DFT results

Zn5Mn (#8) by r2SCAN → nearest neighbours (Mn–Zn) 2.67 Å, nearest neighbours (Zn–Zn) 2.69 Å
Th2Ge (#140) by r2SCAN → nearest neighbours (Ge–Ge) 3.04 Å, nearest neighbours (Th–Ge) 3.17 Å
Pd3Ca4 (#15) by r2SCAN → nearest neighbours (Pd–Pd) 2.86 Å, nearest neighbours (Ca–Pd) 2.88 Å
Rb3Sb2Br9 (#14) by r2SCAN+rVV10 → nearest neighbours (Sb–Br) 2.65 Å, nearest neighbours (Rb–Br) 3.40 Å
AuPd3La2Sb4 (#115) by r2SCAN → nearest neighbours (Pd–Sb) 2.60 Å, nearest neighbours (Au–Sb) 2.74 Å, nearest neighbours (La–Pd) 3.49 Å
PtIr3Zr2Si4 (#115) by r2SCAN → nearest neighbours (Ir–Si) 2.29 Å, nearest neighbours (Pt–Si) 2.44 Å, nearest neighbours (Zr–Si) 3.00 Å
Pt3Pd4Mo (#59) by r2SCAN → nearest neighbours (Mo–Pt) 2.71 Å, nearest neighbours (Pd–Pt) 2.71 Å, nearest neighbours (Pd–Pd) 2.77 Å
CdLi2SiO4 (#62) by r2SCAN → nearest neighbours (Si–O) 1.63 Å, nearest neighbours (Li–O) 1.92 Å, nearest neighbours (Cd–O) 2.16 Å
ZnMoTi3 (#63) by r2SCAN → nearest neighbours (Ti–Mo) 2.70 Å, nearest neighbours (Ti–Zn) 2.70 Å
silicon disulfide (#14) by r2SCAN+rVV10 → nearest neighbours (Si–S) 2.12 Å
Rh2Bi3 (R-3c) by r2SCAN → nearest neighbours (Rh–Bi) 2.70 Å
Li13P4N10Cl3 (#225) by r2SCAN → nearest neighbours (P–N) 1.57 Å, nearest neighbours (Li–N) 2.06 Å, nearest neighbours (Li–Cl) 2.39 Å
Y5O4F7 (#5) by r2SCAN → nearest neighbours (Y–O) 2.16 Å, nearest neighbours (Y–F) 2.23 Å
Au2KSbS4 (#23) by r2SCAN+rVV10 → nearest neighbours (Au–S) 2.32 Å, nearest neighbours (Sb–S) 2.38 Å, nearest neighbours (K–S) 3.34 Å
BiCaTeO6 (#163) by r2SCAN → nearest neighbours (Te–O) 1.94 Å, nearest neighbours (Bi–O) 2.24 Å, nearest neighbours (Ca–O) 2.41 Å
C21H16Cl2O (#15) by r2SCAN+rVV10 → nearest neighbours (C–H) 1.08 Å, nearest neighbours (C–O) 1.24 Å, nearest neighbours (C–C) 1.36 Å, nearest neighbours (C–Cl) 1.73 Å
Sn2UNa2S6 (#12) by r2SCAN+rVV10 → nearest neighbours (U–S) 2.53 Å, nearest neighbours (Sn–S) 2.75 Å, nearest neighbours (Na–S) 2.89 Å
Mg4LaSi2 (#136) by r2SCAN → nearest neighbours (Mg–Si) 2.74 Å, nearest neighbours (La–Si) 3.25 Å
SnScAgTe3 (#11) by r2SCAN+rVV10 → nearest neighbours (Ag–Te) 2.76 Å, nearest neighbours (Sc–Te) 2.94 Å, nearest neighbours (Sn–Te) 3.21 Å
Al3CoMg3Ge2 (#189) by r2SCAN → nearest neighbours (Co–Al) 2.43 Å, nearest neighbours (Mg–Co) 2.67 Å, nearest neighbours (Al–Ge) 2.72 Å
BiRu3La6 (#11) by r2SCAN → nearest neighbours (La–Ru) 2.58 Å, nearest neighbours (La–Bi) 3.35 Å
Sn2InMg3 (#65) by r2SCAN → nearest neighbours (Mg–Sn) 3.13 Å, nearest neighbours (Mg–In) 3.17 Å
C16H16N6 (#14) by r2SCAN+rVV10 → nearest neighbours (C–H) 1.08 Å, nearest neighbours (C–N) 1.33 Å, nearest neighbours (C–C) 1.36 Å
FeCdBiO4 (#63) by r2SCAN+U → nearest neighbours (Fe–O) 1.86 Å, nearest neighbours (Cd–O) 2.14 Å, nearest neighbours (Bi–O) 2.33 Å